Calculated properties

* orthorhombic CrAu₅ intermetallic [Cmmm, #65], Co_Cr, site fraction 1/4: r²SCAN lattice constant a 4.121 Å, lattice constant b 12.25 Å, lattice constant c 4.062 Å, mean distance from the doped site to its 12 nearest neighbours 2.859 Å, change in volume per atom -0.641 %
* monoclinic Au₃Sn₂Sb₂ (gold tin antimonide) [C2/m, #12], Pd_Au (7-fold site), site fraction 1/12: r²SCAN substitution energy -0.68 eV
* monoclinic Sc₂Al₃Ge₂ (scandium aluminum germanide) [C2/m, #12], (100) surface plane, film thickness 9.6 Å: HSE computed band gap 0.00 eV
* BaMnRhAsP [C2221]: r²SCAN density of states within about 0.4 eV of the Fermi level 0.587 states/eV per atom
* Au4Si, (110) film, about 8 Å thick: GGA-PBEsol computed band gap 0.00 eV
* KZnP [P-6m2]: GGA-PBEsol formation energy -0.45 eV/atom
* orthorhombic KSr₂RuO₅ (potassium strontium ruthenium oxide) [Immm, #71]: HSE (remark: not the ground state) magnetic moment 0.33 μB/atom
* Pd2Ni2GeSi [P4mm], neutral Ge-on-Pd antisite (next to 4 Ge, 4 Ni, 4 Pd and 1 Si), 24-atom cell: r²SCAN density of states within about 0.4 eV of the Fermi level 0.340 states/eV per atom
* monoclinic Ba₃NF₃ [P2₁/m, #11]: PET-MAD-S 1.6 (machine-learned potential) (remark: without LO-TO splitting) highest zone-center phonon 360 cm-1
* rhombohedral Sc₃MnS₆ (scandium manganese sulfide) [R3, #146], Pb_Sc (site 1 of 3), site fraction 1/9: r²SCAN substitution energy 4.73 eV
* orthorhombic Sc₂InN₃ (scandium indium nitride) [Pmmn, #59], (100) surface plane, film thickness 9.6 Å: HSE12 electron affinity 3.31 eV
* tetragonal ScFeAl₅ intermetallic [P4/mmm, #123], Vac_Al[0] (11-fold site), periodic cell with 28 atoms: v2-sregTM (remark: doubtful: the average over energy may be far from the value at the Fermi level itself, and can even change the other way) density of states within about 0.4 eV of the Fermi level 0.485 states/eV per atom
* tetragonal SrRuSi₃ (strontium ruthenium silicide) [I4mm, #107], Vac_Ru[0], periodic cell with 25 atoms: HISS density of states within about 0.4 eV of the Fermi level 0.300 states/eV per atom
* monoclinic AlB₆N₇ [C2, #5], Vac_Al[0], 56-site supercell, all Δμ = 0 relative to the elemental phases: r²SCAN formation energy 6.67 eV
* Au2In3 [P63/mmc], (0001) surface, 13.2 Å film: vdW-DF (remark: doubtful) density of states within about 0.2 eV of the Fermi level 0.423 states/eV per atom
* triclinic Co₃NiPt₄ intermetallic [P1, #1]: HSE magnetic moment 1.08 μB/atom
* monoclinic La₄SbTe₂Se [P2/m, #10]: r2SCAN+SOC density of states within about 0.4 eV of the Fermi level 0.556 states/eV per atom
* orthorhombic CuGeO3 [Pmma], sheet, 1 layer: rVV10 (remark: not the ground state) electron affinity 6.10 eV
* tetragonal ZrNbSn intermetallic [I4/mmm, #139]: r²SCAN lattice constant a 4.049 Å, lattice constant c 15.56 Å
* cubic Li₃BaTa₄O₁₂ (lithium barium tantalum oxide) [Im3̄, #204], Vac_Li[0], 40-site supercell, all Δμ = 0 relative to the elemental phases: r²SCAN formation energy 1.58 eV
* tetragonal CaIr₂Sn₂ intermetallic [P4/nmm, #129]: HSE density of states within about 0.2 eV of the Fermi level 0.359 states/eV per atom
* orthorhombic ZnVO₃ (zinc vanadium oxide) [Cmcm, #63], (010) surface plane, film thickness 5.1 Å: HSE computed band gap 3.00 eV
* orthorhombic Y₃Ir₂Pd intermetallic [Cmmm, #65]: r²SCAN lattice constant a 4.907 Å, lattice constant b 14.71 Å, lattice constant c 3.384 Å
* hexagonal ZrRuAl intermetallic [P6̄2m, #189]: PET-OMat-S (machine-learned potential) volume 17.2 Å³/atom
* monoclinic Ba₄PtP (barium platinum phosphide) [C2/c, #15], (001) surface plane, film thickness 6.3 Å: r2SCAN+SOC (remark: doubtful: it includes the strain energy of another functional's geometry) surface energy 0.29 J/m2
* L12 Fe3Pt [Pm-3m], (311) surface, 6.6 Å film: N12 (remark: doubtful: it includes the strain energy of another functional's geometry) surface energy 2.43 J/m2
* tetragonal Ba₄Bi₂O (barium bismuth oxide) [I4mm, #107], (100) surface plane, film thickness 10.4 Å: PBEsol+D3(BJ) (remark: doubtful: it includes the strain energy of another functional's geometry) surface energy 0.84 J/m2
* triclinic Mg₃Zn₄CdS₂Se₂Te₄ [P1, #1]: r²SCAN volume 26.8 Å³/atom
* hexagonal ScGaAlN₃ (scandium gallium aluminum nitride) [P6₃mc, #186], O_N (next to 3 Al and 1 Sc), site fraction 1/18: GGA-PBEsol substitution energy -1.06 eV
* tetragonal Ta₄N₅ (tantalum nitride) [I4/m, #87], (100) surface plane, film thickness 6.8 Å: r²SCAN surface energy 2.22 J/m2
* tetragonal RbLiCl₂ (rubidium lithium chloride) [P4/nmm, #129], (100) surface plane, film thickness 7.1 Å: HSE12s ionization potential 7.37 eV
* hexagonal Ca₃NiIn₃Ge₂ (calcium nickel indium germanide) [P6̄2m, #189], (101̄0) surface plane, film thickness 12.6 Å: GGA-PBEsol density of states within about 0.2 eV of the Fermi level 0.535 states/eV per atom